Computed values

crystal & symmetry & system & theory & remark & result \\
\hline
ordered Mg₀.₈Zn₀.₂Se & R3m & - & HSE06 & - & calculated band gap 2.97 eV \\
cristobalite-type BAsO₄ & I4̄ & neutral V_O, O-rich growth conditions & r²SCAN & - & formation energy 2.73 eV \\
hexagonal perovskite Ba₅Ta₄O₁₅ (011̄3) surface & - & - & r²SCAN & - & surface energy 0.92 J/m² \\
orthorhombic LaInO₃ & Pnma & - & HSE06 & - & calculated band gap 4.39 eV \\
HfZr2N4 & Cmcm & (001) surface & r²SCAN & - & surface energy 1.30 J/m² \\
ordered Ta₀.₅Nb₀.₅S₂ & Pm & - & optB86b-vdW & - & density 5.75 g/cm³; energy above competing phases 4 meV/atom; states at Fermi level 0.74 per eV per atom \\
β-Sr2SiO4 & P21/c & face: (1 0 -1) & a search for surface states (r²SCAN) & - & calculated part of the gap that surface states fill 1.35 eV; calculated reach of filled surface states into the gap 0.18 eV; calculated reach of empty surface states into the gap 1.17 eV \\
C3 Hf4 N1 (011̄8) surface & R3̄m & - & the study of adsorption in HSE06+D4 (starting from r²SCAN's structures) & - & adsorption energy of H by HSE06+D4 -0.42 eV \\
Co1 Ni2 O24 P6 Ti3 & R3 & - & r²SCAN+U & the magnetic order is undecided & largest atomic moment 2.60 μB; magnetisation 0.03 T; lead of parallel spins over the best other order -1 meV per magnetic atom \\
BiGaSe3 & Ama2 & - & HSE06 & - & calculated band gap 1.90 eV \\
Te1 Zn1 & - & - & r²SCAN+rVV10 & no self-trapped carrier was found & hole self-trapping energy 0.00 eV \\
Al1 B2 Bi1 O6 (001) surface & C2 & - & r²SCAN & - & surface energy 0.93 J/m² \\
Ga3 Ir2 La3 & Cmcm & - & r²SCAN & - & formation energy -0.81 eV per atom \\
Nd3 Te2 Tl1 & Pnma & - & r²SCAN & - & volume 32.4 Å³ per atom \\
Al1 Ba1 H1 Si1 & P3m1 & - & r²SCAN & - & net magnetic moment 0.00 μB per atom \\
Cu1 Nb1 Pt2 & Pmmn & - & r²SCAN & - & density 15.27 g/cm³; energy above competing phases -27 meV/atom; cohesive energy 6.03 eV/atom; states at Fermi level 0.42 per eV per atom \\
Re1 W3 (221) surface & Fm3̄m & - & r²SCAN & - & surface energy 3.62 J/m² \\
K1 P1 Zn1 & P6₃/mmc & element: Zn & r²SCAN, initial state alone & - & mean initial-state estimate of the Zn 2p3/2 binding energy 1021.04 eV; range of the initial-state estimates of Zn 2p3/2 over the sites 0.00 eV \\
As8 In8 O1 S31 & P1 & - & HSEsol & - & calculated band gap 3.03 eV \\
Er1 Ge2 Mn2 (102) surface & I4/mmm & - & r²SCAN+rVV10 & - & work function 3.90 eV \\
Co2 Fe1 O4 & Imma & - & r²SCAN+U & - & volume 10.1 Å³ per atom \\
Au3 Sn1 (110) surface & I4/mmm & - & r²SCAN & on (110), next to Au and Sn & barrier to splitting gaseous H2 in r2SCAN 0.991 eV; energy of H2's fragments side by side in r2SCAN 0.85 eV; transition-state energy for splitting H2 in r2SCAN 0.99 eV \\
monoclinic Ga₂O₃ & - & Cd_Ga & the study of a defect (r²SCAN, against HSE06's band edges) & - & defect's formation energy in mid-gap, under the growth that favours it 1.76 eV \\
ordered PtSe₀.₅S₀.₅ (101) surface & P4̄m2 & - & r²SCAN & - & surface energy 0.81 J/m² \\
Br5 Cs2 Mn1 & P4/mmm & - & HSE06 & - & calculated band gap 1.62 eV \\
Ca1 Mg1 O6 Ti2 & R3 & Mgᵢ & the study of a defect (r²SCAN, against HSE06's band edges) & - & defect's formation energy in mid-gap, under the growth that favours it -1.46 eV; interstitial's formation energy in mid-gap, from its element -2.75 eV \\
La1 Mn6 Sn6 & P6/mmm & - & r²SCAN & - & shear modulus 37 GPa; Young's modulus 92 GPa \\
MgZr6Sn & P-6m2 & dilute Os solute & r²SCAN & - & heat of solution of Os 0.54 eV; heat of solution of Os at saturation 1.79 eV; change of volume by one atom of Os -6.3 Å³ \\
Li2Sr2Nb3O10 & I4/mmm & (103) surface & r²SCAN & - & surface energy 1.18 J/m² \\
Zr4CoBi2 & I4/mcm & - & r²SCAN+rVV10 & - & calculated band gap 0.00 eV \\
N2 Zn1 Zr1 & Pna2₁ & - & r²SCAN+U, scaled to measurement & relaxed in a mixed state, so perhaps too high & energy of Mn²⁺'s emission from r2SCAN+U 2.15 eV \\
WRu2Be & Fm-3m & - & r²SCAN & - & formation energy -0.24 eV per atom \\